crystal; case; theory; remark; average O-Si bond length to the surface [Å]; mean Bader charge of the largest adsorbed fragment of a molecule [e]; Δμ_z of the cell relative to the uninhibited surface, with z along the outward normal and positive meaning positive end outward [e Å]
amorphous Si3N4 with 4.3 NH2 and 4.3 NH per nm²; inhibitor layer of phenol (bound by phenol → C6H5O* + H*, opening a bond of the surface), 1.16 nm² cell, 0.9 molecules per nm²; r2SCAN+rVV10; "one patch of a glass that a learned potential made; sensitive to the site; the slab has a lower form"; 1.68; -0.87; -0.12
amorphous SiO₂ film surface with an areal OH density of 4.1/nm²; full inhibitor layer of HCOOH (bound by HCOOH + OH* → CHO2* + H2O), 1.45 nm² cell, 4.1 molecules per nm²; r2SCAN+rVV10; "one patch of a glass that a learned potential made; the full layer is unfavourable at 200 °C and 100 Pa; the slab has a lower form"; 1.65; -0.84; -0.38